DFT results

| crystal | symmetry | case | method | result |
|---|---|---|---|---|
| La$_{2}$RbTlO$_{4}$ | P$\bar{6}$m2 | on the lattice of CsRbLa2O4 | evGW@r²SCAN | computed minimum direct energy gap 3.649 eV |
| BiLi$_{7}$O$_{6}$ | R3 | on the lattice of Li7NbO6 | mBJ | computed band gap 4.0 eV |